First-principles data

Within optB88-vdW, Ti4N2PSb in P-6m2 is found to have a DOS within ~0.4 eV of E_F of 0.551 states/eV per atom.